monoclinic Ti2Ta3Si4 (#14), in the Hf2Ta3Si4 lattice
functional: HSE12+SOC
calculated band gap: 0.0 eV

trigonal AuNi2InSn4 (#164), biaxially strained by +0.5% in the (11-20) plane
functional: HSE06 hybrid DFT
calculated band gap: 0.0 eV

trigonal Ga5AlP3As3 (#156)
functional: N12-SX
calculated band gap: 1.9 eV

NbMoSe4 (Amm2)
functional: HSE12
calculated band gap: 0.0 eV

Cr4Zn2CP (P-3m1)
functional: PBEsol+SOC
calculated band gap: 0.0 eV

ScCr5 (C2/m), on the lattice of ScMo5
functional: DFT (PBEsol)
remark: doubtful
calculated band gap: 0.0 eV

orthorhombic NbRuO4 (#65)
functional: r2SCAN meta-GGA
calculated band gap: 0.0 eV

Ge7C (P-43m), +1.6% biaxial strain in the (111) plane
functional: PBEsol+D3(BJ)
calculated band gap: 0.0 eV